Simulation summary

Q: What does GGA-PBEsol give for Sc2CuGa8 (P4/mmm) (on the lattice of Lu2CuGa8)?
A: The density of states within about 0.4 eV of the Fermi level is 0.392 states/eV per atom.

Q: What does GGA-PBEsol give for Ni9PtFe2 (P4/mmm)?
A: The density of states within about 0.4 eV of the Fermi level is 1.071 states/eV per atom, the spin polarisation near the Fermi level is -50.88 % and the largest spin moment on one atom is 2.827 μB.

Q: What does r²SCAN give for beta-Ta (P4_2/mnm)?
A: The density of states within about 0.4 eV of the Fermi level is 0.790 states/eV per atom.

Q: What does r²SCAN give for ReMoW2Te8 (Pm) (+1.6% [100] uniaxial strain)?
A: The density of states within about 0.4 eV of the Fermi level is 0.328 states/eV per atom.

Q: What does r²SCAN+D3(BJ) give for MoW2NbS8 (P3m1) ((0001) plane strained biaxially by -1.5%, remaining dimensions unchanged)?
A: The density of states within about 0.4 eV of the Fermi level is 0.194 states/eV per atom, the energy relative to the unstrained cell is 7.966 meV/atom and the mean in-plane stress, positive in tension is -4.621 GPa.

Q: What does rSCAN give for Ti5HfSi6 (Pmmm) (10 GPa)?
A: The density of states within about 0.4 eV of the Fermi level is 0.498 states/eV per atom.

Task: estimate the r²SCAN result for Co3PdSiGe (Pm).
Answer: density of states within about 0.4 eV of the Fermi level 0.567 states/eV per atom, spin polarisation near the Fermi level -38.84 % and largest spin moment on one atom 1.324 μB

Q: What does PBE+D3(BJ) give for Sn2MoNbS8 (Pmm2) (under biaxial strain of +1.5% in the (010) plane)?
A: The density of states within about 0.4 eV of the Fermi level is 0.428 states/eV per atom, the energy relative to the unstrained cell is 3.816 meV/atom and the mean in-plane stress, positive in tension is 2.118 GPa.

Task: estimate the LAK result for ReMo3S5Se3 (P3m1) (under biaxial strain of +0.8% in the (0001) plane).
Answer: density of states within about 0.4 eV of the Fermi level 0.144 states/eV per atom, spin polarisation near the Fermi level 69.02 % and largest spin moment on one atom 1.049 μB

Task: estimate the r²SCAN result for ZrW4Ti3Si8 (Pm) (+1.5% uniaxial strain along [100], other dimensions held).
Answer: density of states within about 0.4 eV of the Fermi level 0.570 states/eV per atom, spin polarisation near the Fermi level 3.19 % and largest spin moment on one atom 0.278 μB

Task: estimate the GGA-PBEsol result for Ag3Cu3Sn2 (Pm) (+1.6% uniaxial strain along [001]).
Answer: density of states within about 0.4 eV of the Fermi level 0.261 states/eV per atom, energy relative to the unstrained cell 0.974 meV/atom and uniaxial stress, positive in tension 1.136 GPa

Q: What does GGA-PBE give for Al7CoW4 (Imm2) (keeping the Ti4CoAl7 lattice)?
A: The density of states within about 0.4 eV of the Fermi level is 0.710 states/eV per atom.

Q: What does r²SCAN give for Mo2WN3 (P-3m1)?
A: The density of states within about 0.4 eV of the Fermi level is 0.439 states/eV per atom.

Q: What does r²SCAN give for VCrSe4 (Imma) (2 GPa)?
A: The density of states within about 0.4 eV of the Fermi level is 0.522 states/eV per atom, the spin polarisation near the Fermi level is 64.37 % and the largest spin moment on one atom is 2.699 μB.

Q: What does GGA-PBEsol give for Ge3Si5C5Sn3 (R3m) (+3% biaxial strain in the (0001) plane)?
A: The density of states within about 0.4 eV of the Fermi level is 0.100 states/eV per atom.

Task: estimate the GGA-PBE result for WSiC2 (P3m1) (+1.5% biaxial strain in the (0001) plane).
Answer: density of states within about 0.4 eV of the Fermi level 0.338 states/eV per atom

Task: estimate the r²SCAN result for Nb2Ta8C5 (C2/m) (+4.5% [100] uniaxial strain, lateral dimensions fixed).
Answer: density of states within about 0.4 eV of the Fermi level 0.284 states/eV per atom

Task: estimate the r²SCAN result for NbZr2SiO8 (I-4) (remark: doubtful).
Answer: density of states within about 0.4 eV of the Fermi level 0.299 states/eV per atom

Task: estimate the r²SCAN result for SnCo2Si (Imm2) ((100) plane strained biaxially by -3%, remaining dimensions unchanged).
Answer: density of states within about 0.4 eV of the Fermi level 0.493 states/eV per atom

Task: estimate the GGA-PBE result for fcc Ni (AFM, alternating (111) planes) (remark: doubtful).
Answer: density of states within about 0.4 eV of the Fermi level 2.099 states/eV per atom

Task: estimate the GGA-PBE result for Pd4S5F3 (Imm2) (3 GPa).
Answer: density of states within about 0.4 eV of the Fermi level 0.667 states/eV per atom

Q: What does LDA+SOC give for InBNAs (P3m1) (remark: doubtful: the cell's symmetry or starting geometry may have kept it from a lower structure)?
A: The density of states within about 0.4 eV of the Fermi level is 0.253 states/eV per atom.

Task: estimate the r²SCAN result for ZrTi2NbSi8 (Pm) (+2% uniaxial strain along [100], other dimensions held).
Answer: density of states within about 0.4 eV of the Fermi level 0.339 states/eV per atom, energy relative to the unstrained cell 4.730 meV/atom and uniaxial stress, positive in tension 5.046 GPa

Task: estimate the PW91 result for NbAsP (Cm) (-1.5% [010] uniaxial strain).
Answer: density of states within about 0.4 eV of the Fermi level 0.152 states/eV per atom